Simulation summary

crystal, space group, system, method, remark, result
amorphous In-Zn-O with In:Zn = 2:1, -, "In atom (bonded to 5 O at 2.03 to 2.24 Å), defect-free, quenched sample 6", r2SCAN with semicore states, "such values missed their lab check, which had only other elements; a learned potential made the glass", ¹¹⁵In NMR quadrupolar coupling parameter C_Q -291 MHz
Ge, -, "Ga–vacancy pair (Ga_Ge–Vac_Ge), at the measured lattice, charge -3, atom: Ga with 3 Ge at 2.42 to 2.43 Å, part of the defect", r²SCAN, -, ground-state partial charge on gallium from Bader analysis 0.37 e
NNb, "Fm-3m, cubic", "in uniaxial strain normal to (110), lateral lattice held", r²SCAN, "in r2SCAN the structure is unstable, or nearly so, even before it's strained", true tensile stress at 36% strain 49.7 GPa; true tensile stress at 39% strain 49.7 GPa; true tensile stress at 42% strain 49.4 GPa; true tensile stress at 45% strain 48.8 GPa; true tensile stress at 48% strain 48.0 GPa
amorphous In-Ga-O with In:Ga = 1:5, -, "Ga atom (neighbours O at 1.88, 1.88, 1.89 and 1.90 Å; nearest metal Ga at 2.97 Å; 3.92 Å from the defect) at an O vacancy (charge +2; the missing O was bonded to 3 Ga; nearest metals Ga at 1.9 Å, Ga at 1.9 Å, Ga at 2.0 Å, Ga at 3.5 Å and Ga at 3.6 Å)", r2SCAN ΔSCF, "not checked against measurements; a learned potential made the glass; without the cell's charged background, about 0.2 eV higher per unit of positive charge", core-electron binding energy shift ΔCEBE of Ga 2p from the Ga mean in the defect-free film 0.62 eV
Al, "Fm-3m, cubic", "defect pair of manganese and off-center fluorine, each replacing one aluminum atom,, 108-site supercell, 4.40 Å apart, on lattice sites 4.88 Å apart, sharing 1 host neighbour, F beside 3 Al", PBEsol on rescaled r2SCAN geometries, the same calculation in r2SCAN missed its lab check on indium's pairs in Cu and Ag; may include binding to the vacancy beside F; may not be converged with the k-mesh, pair binding energy (positive when binding is favorable) 0.030 eV
bixbyite-structure Y2O3(111) surface hydroxylated with 3.1 bridge-bonded OH per nm², -, "reaction O-Y(MeCp)2* + H2O → O-Y(MeCp)(OH)* + MeCpH (co-reactant's ligand exchange; following O-H* + Y(MeCp)3 → O-Y(MeCp)2* + MeCpH; the grafted Y is bonded to one O and one OH of the surface), 1.94 nm² cell", r2SCAN+rVV10, -, "ΔE_ZPE of the intrinsic activation barrier (adsorbed state → TS) -0.16 eV; ZPE correction to the apparent activation barrier, measured from the separated reactants -0.05 eV; change in zero-point energy on adsorption, before reaction 0.11 eV; difference in zero-point energy between the separated products and the separated reactants (products minus reactants) 0.02 eV"
stibnite Sb2S3, Pnma, interstitial Pd, HSE06, a lower state may be missing; less sure for a partly filled d or f shell; a charge may not be stable; this method missed its lab check, E(4+/2+) - E_VBM 0.25 eV; E_CBM - E(4+/2+) 1.59 eV
Ge(001) surface with a 2×1 surface unit cell and Cl termination, -, "reaction GeH2(g) + Cl* → GeH2Cl* (insertion in a surface bond) at a surface Sn atom next to Ge, 2.56 nm² cell", rev-vdW-DF2//r2SCAN+rVV10, not checked against measurements, adsorption energy before reaction (negative if bound) -1.33 eV; reaction energy relative to the separated reactants -2.09 eV